According to RPBE//r2SCAN+rVV10, the removal of one surface atom as SiF2(g) on Si(100)-(2×1), with one OH and one H on each dimer, and every OH on the same side of the row, after replacing 3.4 OH per nm² by F (1.18 nm² cell) (remark: not checked against measurements; an upper bound) has a removal energy (at the easiest site found, with any ligands taken from the surface) of 4.30 eV. According to rev-vdW-DF2//r2SCAN+rVV10, the removal of one surface atom as Ir(g) on S adsorbed on clean Ir(111), coverage 7.9 nm⁻² (0.76 nm² cell) (remark: not checked against measurements; an upper bound) has a removal energy (at the easiest site found, with any ligands taken from the surface) of 8.55 eV. According to RPBE//r2SCAN+rVV10, the removal of one surface atom as PF3(g) on F adsorbed on clean InP(110), coverage 5.4 nm⁻² (1.47 nm² cell) (remark: not checked against measurements; a rebuilt layer, which a real surface needn't reach; an upper bound) has a removal energy (at the easiest site found, with any ligands taken from the surface) of 2.18 eV. At the RPBE//r2SCAN+rVV10 level, the removal of one surface atom as MgF2(g) on hydroxylated MgO(111) with 13.1 bridging OH/nm², plus 6.6 adsorbed HF/nm² (0.92 nm² cell) (remark: not checked against measurements; a rebuilt layer, which a real surface needn't reach; an upper bound) shows a removal energy (at the easiest site found, with any ligands taken from the surface) of 4.60 eV. According to r2SCAN+rVV10, the removal of one surface atom as H2O(g) on restructured a-SiO2 with OH groups after adsorption of 1.4 HF molecules per nm² (1.45 nm² cell) (remark: not checked against measurements; a rebuilt layer, which a real surface needn't reach; an upper bound; one patch of a glass that a learned potential made) has a removal energy (at the easiest site found, with any ligands taken from the surface) of 0.86 eV. At the rev-vdW-DF2//r2SCAN+rVV10 level, the removal of one surface atom as H2O(g) on rearranged surface-fluorinated wz-ZnO(10-10) slab bearing F, with HF adsorbed at an areal density of 4.5 nm⁻² (1.34 nm² cell) (remark: not checked against measurements; a rebuilt layer, which a real surface needn't reach; an upper bound) shows a removal energy (at the easiest site found, with any ligands taken from the surface) of 1.26 eV. According to rev-vdW-DF2//r2SCAN+rVV10, the removal of one surface atom as ZrF4(g) on rearranged surface-fluorinated m-ZrO2(-111) slab bearing F, with HF adsorbed at an areal density of 0.8 nm⁻² (1.33 nm² cell) (remark: not checked against measurements; a rebuilt layer, which a real surface needn't reach; an upper bound) has a removal energy (at the easiest site found, with any ligands taken from the surface) of 1.94 eV. According to r2SCAN+rVV10, the removal of one surface atom as HfF4(g) on rearranged form of bare monoclinic HfO2(001), after adsorbing 5.7 HF per nm² (1.05 nm² cell) (remark: not checked against measurements; a rebuilt layer, which a real surface needn't reach; an upper bound) has a removal energy (at the easiest site found, with any ligands taken from the surface) of 5.86 eV. According to HSE06//r2SCAN+rVV10, the removal of one surface atom as AlCl3(g) on surface obtained by adsorbing 2.7 HCl per nm² on bare a-Al2O3 (1.11 nm² cell) (remark: not checked against measurements; a rebuilt layer, which a real surface needn't reach; an upper bound; one patch of a glass that a learned potential made) has a removal energy (at the easiest site found, with any ligands taken from the surface) of 6.54 eV. At the RPBE//r2SCAN+rVV10 level, the removal of one surface atom as Cu(g) on H adsorbed on clean Cu(110), coverage 1.4 nm⁻² (0.72 nm² cell) (remark: not checked against measurements; an upper bound) shows a removal energy (at the easiest site found, with any ligands taken from the surface) of 3.27 eV. At the RPBE//r2SCAN+rVV10 level, the removal of one surface atom as GeH(g) on initially bare Ge(100), with buckled dimers (p(2×2)), after adsorbing 3.1 H per nm² (1.28 nm² cell) (remark: not checked against measurements; an upper bound) shows a removal energy (at the easiest site found, with any ligands taken from the surface) of 4.14 eV. At the r2SCAN+rVV10 level, the removal of one surface atom as GeF4(g) on initially bare Si0.5Ge0.5(100), with buckled dimers (p(2×2)), after adsorbing 4.9 HF per nm² (1.23 nm² cell) (remark: not checked against measurements; a rebuilt layer, which a real surface needn't reach; an upper bound; one random arrangement of the alloy) shows a removal energy (at the easiest site found, with any ligands taken from the surface) of 10.12 eV.